1. SbAsP6 (space group R3): SevenNet-0 (machine-learned potential) (remark: doubtful: it relaxed to a cell whose proportions differ from the given one's by over 8%) energy relative to the composition-weighted average of AsP3 and SbP3 in their R3 forms -30.72 meV atom⁻¹